Computed values

Task: estimate the LDA result for BeZnGeSiAs4 (I-4) (remark: doubtful: it includes the strain energy of another functional's geometry).
Answer: heat of formation -0.2 eV/atom

Task: estimate the GGA-PBEsol result for CdPb3STe3 (R3m).
Answer: heat of formation -0.4 eV/atom

Task: estimate the HSE result for Al6CuPt (P4/mmm) (remark: doubtful: it includes the strain energy of another functional's geometry).
Answer: heat of formation -0.3 eV/atom

Q: What does mBEEF give for MnHf2N (Cmcm) (remark: doubtful: it includes the strain energy of another functional's geometry)?
A: The heat of formation is -0.9 eV/atom.

Task: estimate the r2SCAN+rVV10 result for ZnTi2Ge (P4/mmm).
Answer: heat of formation -0.5 eV/atom

Q: What does r2SCAN+D3(BJ) give for ordered SnS1.5Te0.25Se0.25 (Cm)?
A: The heat of formation is -0.5 eV/atom.

Q: What does N12 give for CuRhMo3Ti3 (R3)?
A: The heat of formation is -0.2 eV/atom.

Task: estimate the LDA result for AlCu4Zr (F-43m).
Answer: heat of formation -0.2 eV/atom

Task: estimate the AM05 result for In2AlGaAs2Sb2 (Pm).
Answer: heat of formation -0.2 eV/atom

Q: What does GGA-PBEsol give for ordered Mg0.4Zn0.6S0.8Se0.2 (I-4m2)?
A: The heat of formation is -1.0 eV/atom.

Q: What does r2SCAN+SOC give for SnIn2HgI4 (C2/m)?
A: The heat of formation is -0.6 eV/atom.

Task: estimate the r2SCAN+SOC result for Au2Te2S (C2/m).
Answer: heat of formation 0.0 eV/atom